Q: What does GGA-PBE give for the (010) surface plane of Al₂GaPAs₂ in Imm2 (18.0 Å thick film)?
A: The ionization energy is 5.25 eV.

Task: estimate the GGA-PBE result for the (010) surface plane of ordered Mg₀.₇₅Cd₀.₂₅O in C2/m (4.6 Å thick film).
Answer: ionization energy 4.24 eV

Q: What does HSE06 hybrid DFT give for the (010) surface plane of InAl₅As₆ in Cm (18.3 Å thick film)?
A: The ionization energy is 5.69 eV.

Q: What does PW91 give for the (100) surface of HfGeO4 in Cmmm (9.9 Å film)?
A: The ionization energy is 7.62 eV.